DFT-r2SCAN run on trigonal AgSbSe2 (P3m1), at 4 gigapascals finished: calculated minimum vertical band gap = 0.569 eV